Simulation summary

At the optB88-vdW//rev-vdW-DF2 level, the elementary step CH3CH2OH(ads) → CH2CH2OH(ads) + H(ads) on Mo(110) at a toluene precoverage of 1.1 nm⁻² (1.75 nm² cell) (remark: the same calculation in rev-vdW-DF2 missed its lab check on clean surfaces' barriers; the clean surface's cell may differ in width) shows a transition-state destabilisation relative to the clean surface, both energies referenced to the gas (positive = less stable) of 0.15 eV.
At the RPBE//rev-vdW-DF2 level, the reaction CH3CH2I* → CH2CH2I* + H* on Ir(111) precovered with 1.9 (Cp) per nm² (1.61 nm² cell) (remark: the layer has a lower arrangement that the search missed; the clean surface's cell may differ in width; further bonds break past the saddle) shows a transition-state destabilisation relative to the clean surface, both energies referenced to the gas (positive = less stable) of 0.48 eV.
At the optB88-vdW//rev-vdW-DF2 level, the reaction HCOOH* → HCOO* + H* on Ru(10-15) precovered with 5.9 C2H5 per nm² (1.35 nm² cell) (remark: the same calculation in rev-vdW-DF2 missed its lab check on clean surfaces' barriers; the layer has a lower arrangement that the search missed; the layer rearranges into a higher form than its reference, and a lower one may exist; the search may have missed a lower arrangement of the layer) shows a transition-state destabilisation relative to the clean surface, both energies referenced to the gas (positive = less stable) of 0.61 eV.
At the rev-vdW-DF2 level, CH3CH2OH* + F* → CH3CH2O* + HF* on Rh(111) predosed to 9.9 F per nm² (1.01 nm² cell) (remark: this method missed its lab check on clean surfaces' barriers; it binds differently on the clean surface) shows a transition-state destabilisation relative to the clean surface, both energies referenced to the gas (positive = less stable) of 0.41 eV.